{"compound": "orthorhombic RbFeZnAs2", "space_group": "Cmme, no. 67", "method": "r²SCAN+rVV10", "computed minimum vertical gap between the valence and conduction bands [eV]": 0.86}